compound; symmetry; system; theory; distance from the Mo atom to its nearest neighbour, Se (charge +2) [Å]; displacement of the Mo atom from the lattice site (charge +2) [Å]; distance from the Mo atom to its nearest neighbour, Se (charge +1) [Å]; displacement of the Mo atom from the lattice site (charge +1) [Å]; distance from the Mo atom to its nearest neighbour, Se (charge -1) [Å]; displacement of the Mo atom from the lattice site (charge -1) [Å]
MgZn3Se4; P-43m; Mo on Mg's site, an ordered alloy; DFT-HSE06; 2.42; 0.02; 2.50; 0.16; 2.62; 0.07